Task: estimate the r²SCAN result for Y2IrSi (#38) (uniaxially strained by -1% along [001]).
Answer: lowest optical phonon at the zone centre (negative if imaginary) 89.79 cm⁻¹

Q: What does r²SCAN give for NaLaSnO4 (#129)?
A: The lowest optical phonon at the zone centre (negative if imaginary) is -39.57 cm⁻¹, the mean electronic relative permittivity is 3.775, the long-wavelength refractive index (mean over directions) is 1.943 and the birefringence (extraordinary less ordinary index) is -0.025.

Task: estimate the MACE-MPA-0 (machine-learned potential) result for Au3Cu5 (#65) (+1.2% isotropic strain within the (001) plane).
Answer: lowest optical phonon at the zone centre (negative if imaginary) 61.07 cm⁻¹

Q: What does PET-MAD-S 1.6 (machine-learned potential) give for Li5Cl4F (#166)?
A: The lowest optical phonon at the zone centre (negative if imaginary) is -131.2 cm⁻¹.